Simulation summary

LaMnNP (P4/nmm) by DFT (PBEsol) -> DOS within ~0.4 eV of E_F 0.445 states/eV per atom, spin polarization ratio near the Fermi energy -14.05 %, maximum local spin moment 1.411 μB
AuAsS₄ (No. 2), neutral gold vacancy (site 1 of 2), relative to the pure elements, supercell of 36 atoms by HSE06+D3(BJ) (remark: doubtful: it includes the strain energy of another functional's geometry) -> E_f 1.22 eV
CoCaNaH₆ (No. 216), neutral sodium vacancy, relative to the pure elements, supercell of 36 atoms by HSE06 hybrid DFT (remark: doubtful: it includes the strain energy of another functional's geometry) -> E_f 4.49 eV
Ta2CSeS (P2/m) by rVV10 -> ΔE_f -0.87 eV per atom
Sn₂MnHf₆ (No. 189), neutral tin vacancy, 27-site supercell by HSE06 hybrid DFT -> DOS within ~0.4 eV of E_F 0.697 states/eV per atom
Ti3MnPd4 (P4/mmm), (110) surface, 10.9 Å film by DFT (PBEsol) -> total magnetic moment per atom 0.08 μ_B/atom
Zr5In3 (P63/mcm), neutral O interstitial, 32-atom cell by HISS -> DOS within ~0.4 eV of E_F 0.672 states/eV per atom
Mo₂TiHfN₄ (No. 12), (010) surface plane, film 7.2 angstroms in thickness by r2SCAN meta-GGA -> WF 3.31 eV
Ga₃InN₂As₂ (No. 8), (010) surface plane, film 3.6 angstroms in thickness by HSE03 -> VBM depth below vacuum 5.67 eV
Cu₄Pd₅W (No. 123), (110) surface plane, film 7.9 angstroms in thickness by HISS (remark: doubtful: it includes the strain energy of another functional's geometry) -> surface energy per unit area 1.66 J/m^2
ZnRhY (No. 189) by HSE06 hybrid DFT -> calculated VBM–CBM gap 0.00 eV
W₄V₈Zr₄C₇N (No. 42) by r2SCAN meta-GGA -> average volume per atom 12.3 Å³/atom